Simulation summary

compound & system & functional & remark & lower bound on the base-10 logarithm of the uptake rate on W(110) relative to SiO$_2$ at 150 °C & lower bound on the base-10 logarithm of the uptake rate on W(110) relative to SiO$_2$ at 250 °C & lower bound on the base-10 logarithm of the uptake rate on W(110) relative to SiO$_2$ at 350 °C & upper limit of log10(R_W(110)/R_SiO$_2$) for uptake at 150 °C & upper limit of log10(R_W(110)/R_SiO$_2$) for uptake at 250 °C & upper limit of log10(R_W(110)/R_SiO$_2$) for uptake at 350 °C \\
\hline
bare tungsten(110) versus amorphous SiO$_2$, OH coverage 4.1 nm⁻² & initial uptake of HfCl4 after the inhibitor 3-hexyne (100 Pa; a full layer wherever it stays), precursor partial pressure 10 Pa & transition-state theory on rev-vdW-DF2//r2SCAN+rVV10 (no better than guessing on published processes) & this method missed its lab check on sticking probabilities; first steps on ideal surfaces, not a film's selectivity; one patch of a glass that a learned potential made; the limits are for a further step that takes 1 s or no time; the slab has a lower form; this approach missed its lab check on selectivity; uptake on W(110) may be too low & -29.6 & -27.0 & -24.8 & -21.0 & -17.6 & -14.9 \\